First-principles data

- Ca3PdGa3Ge2 (space group P-62m, No. 189), +3% biaxial strain in the (0001) plane: r2SCAN strain normal to the (0001) plane -1.731 %
- ZnMn2TiO6 (space group R3, No. 146), +1.5% biaxial strain in the (0001) plane: HSE06 strain normal to the (0001) plane -1.208 %
- Fe5Sn (space group P-3m1, No. 164), -4.5% biaxial strain in the (0001) plane: PBEsol strain normal to the (0001) plane 4.540 %
- VCo3 (space group P63/mmc), -3% biaxial strain in the (0001) plane: r2SCAN strain normal to the (0001) plane 1.492 %
- Zr3O (space group P6_322, No. 182), +1% biaxial strain in the (0001) plane: r2SCAN strain normal to the (0001) plane -0.702 %
- Ni3InSnS2 (space group R-3m, No. 166), +0.75% biaxial strain in the (0001) plane: r2SCAN strain normal to the (0001) plane -0.482 %
- In4Te2SeS (space group R3m, No. 160), +2.25% biaxial strain in the (0001) plane: HSE06+D3 strain normal to the (0001) plane -2.141 %
- Ge2Bi2S2Te3 (space group R3m, No. 160), +0.8% biaxial strain in the (0001) plane: r2SCAN+rVV10 strain normal to the (0001) plane -0.833 %
- Hg5ZnSe5Te (space group P3, No. 143), +3% biaxial strain in the (0001) plane: r2SCAN strain normal to the (0001) plane -2.315 %
- ZrSiC2 (space group P3m1, No. 156), -1% biaxial strain in the (0001) plane: PBEsol strain normal to the (0001) plane 0.606 %
- Rb2KAs (space group P6_3/mmc, No. 194), +1% biaxial strain in the (0001) plane: HSE06 strain normal to the (0001) plane -0.440 %
- Ba2PtCuSb2 (space group P-6m2, No. 187), -3% biaxial strain in the (0001) plane: r2SCAN strain normal to the (0001) plane 2.002 %